First-principles data

| compound | symmetry | case | functional | remark | force constant k of the P–As stretch (4 nearest As atoms) [eV/Å²] |
|---|---|---|---|---|---|
| cubic BAs | F-43m | P on B's site, neutral | DFT (PBEsol) | rough, as its electronic state depends on the k-points; the force constants are rough | 6.7 |